Zn3Sr [C2/m, no. 12]
functional: BEEF-vdW
electronic density of states near the Fermi level (within about 0.4 eV): 0.497 states/eV per atom

ordered Hf0.5Zr0.5C [P-3m1, no. 164], neutral zirconium self-interstitial, 36-atom supercell, referenced to the pure elements
functional: PET-OMat-S (machine-learned potential)
defect formation enthalpy ΔHf: 8.59 eV

Zr2HfAl4C6 [R3m, no. 160], neutral carbon vacancy (site 4 of 6), 52-atom supercell, referenced to the pure elements
functional: GGA-PBEsol
defect formation enthalpy ΔHf: 1.68 eV

Pd3CaS4 [Pm-3n, no. 223], neutral palladium vacancy, 32-atom supercell, referenced to the pure elements
functional: MACE-MPA-0 (machine-learned potential)
defect formation enthalpy ΔHf: 1.55 eV

(001) InY2N surface [Cmcm, no. 63], 4.8 Å thick film
functional: TM
electronic density of states near the Fermi level (within about 0.2 eV): 0.611 states/eV per atom

(10-11) Au3Pt2 surface [R-3m, no. 166], 4.9 Å thick film
functional: r²SCAN
electronic density of states near the Fermi level (within about 0.2 eV): 0.785 states/eV per atom

CuNi2Fe3 [C2, no. 5]
functional: PET-OMat-S (machine-learned potential)
G_VRH: 59.99 GPa
polycrystalline Young's modulus (Hill): 157.6 GPa
frequency of the highest optical mode at Γ in the computed cell: 281.5 1/cm
Poisson's ratio (Hill): 0.314
polycrystalline longitudinal sound velocity: 5.109 km s⁻¹
S-wave velocity of the polycrystalline material: 2.662 km s⁻¹

Ti4Co3NiSi4 [Pm]
functional: PET-OMat-S (machine-learned potential)
bulk modulus: 170 GPa

ordered YGa0.2Al0.8 [P4/mmm, no. 123]
functional: HISS
calculated Eg: 0.00 eV

Pd4Te [Fdd2, no. 43]
functional: mBEEF
electronic density of states near the Fermi level (within about 0.2 eV): 0.630 states/eV per atom

Ru6Mo, (001) thin film, ≈12-Å-thick layer, film plane {210} in the underlying cubic frame, outermost Ru exchanged for Ni
functional: GGA-PBEsol
average nearest-neighbor distance: 2.539 Å
vertical distance between the top and bottom atoms: 10.53 Å
distance from a substituted site to the nearest host atom in the film: 2.437 Å

Sc2C (discandium carbide) [P-3m1, no. 164], lithium substituting for scandium, 1 in every 18 substituted
functional: DFT-LDA
remark: doubtful: it includes the strain energy of another functional's geometry
energy of substitution: 1.45 eV